Computed values

[TM] LaPd2GeSb in Cmme: mean density of states in a window of roughly ±0.4 eV centred on EF = 0.435 states/eV per atom
[GGA-PBEsol] VCr3Ru4 in Im-3m (remark: doubtful: the cell and its end members may not have kept one structure): mixing energy relative to VRu and CrRu in the Pm-3m structure = -14.82 meV atom⁻¹
[PBEsol+D3(BJ)] ordered Mg₀.₅Cd₀.₅S₀.₇₅Se₀.₂₅(010) in Cm, film thickness 4.1 Å: electron affinity (EA) = 3.52 eV
[HSE] Ta3WN4 in C2: formation enthalpy = -0.94 eV atom⁻¹
[r²SCAN] C₄Ti₂VW(11-20) in R3m, film thickness 6.0 Å: ⟨dNN⟩ = 1.997 Å, distance between the top and bottom atomic planes of the slab = 4.640 Å, minimum nearest-neighbour distance = 1.892 Å
[HSE12s] LaO₆OsRb₂(110) in Fm-3m, film thickness 9.0 Å: mean density of states in a window of roughly ±0.2 eV centred on EF = 0.309 states/eV per atom
[r2SCAN+SOC] CuSr in Pnma, neutral copper vacancy defect (Vac_Cu) (site 2 of 2), Cu-rich limit, 32-atom supercell (remark: doubtful: it includes the strain energy of another functional's geometry): defect formation energy = 0.38 eV
[rVV10] ordered MoS₀.₂₅Se₁.₂₅Te₀.₅ in P1, neutral molybdenum vacancy defect (Vac_Mo) (site 2 of 4), 24 atoms/cell (remark: doubtful: it relaxed to a cell whose proportions differ from the given one's by over 8%): theoretical highest occupied to lowest unoccupied eigenvalue gap = 0.000 eV
[rVV10] Bi₁₂Cl₂S₁₉Sn₃ in P31m, two widely spaced dopants (remark: doubtful): pair interaction energy (negative = attractive) = 0.243 eV
[PET-MAD-S 1.6 (machine-learned potential)] CuInY₄(010) in P2₁/m, film thickness 10.4 Å: specific surface energy = 1.18 J m⁻²
[vdW-DF3-opt2] Au₄CuGa in Cmmm: theoretical band gap = 0.00 eV
[r²SCAN] ordered Fr₂KI₀.₅Cl₂.₅ in P-3m1: formation enthalpy = -2.10 eV atom⁻¹
[GGA-PBEsol] ordered ZnS₀.₃₇₅Se₀.₃₇₅Te₀.₂₅ in P3m1, bismuth on the tellurium site (Bi_Te) (site 1 of 2), 1-in-6 replacement: substitution energy = 1.69 eV
[LDA] SrCaPtAu, (110) film, about 8 Å thick, with Ag for the outermost Au: mean density of states in a window of roughly ±0.2 eV centred on EF = 0.414 states/eV per atom
[r²SCAN] KHS in R3m, (11-20) surface, 4.9 Å film: theoretical band gap = 3.80 eV
[HSE] ordered W₀.₅Mo₀.₅, (111) film, about 7 Å thick, with tantalum in place of the outermost tungsten: mean density of states in a window of roughly ±0.2 eV centred on EF = 0.454 states/eV per atom